trigonal K₂NaCl₃(112̄0) surface (P3̄m1, no. 164), 8.6 Å film
functional: PBE
average nearest-neighbor distance ⟨dNN⟩: 2.914 Å
slab thickness between the outermost nuclei: 6.811 Å
shortest nearest-neighbor distance: 2.705 Å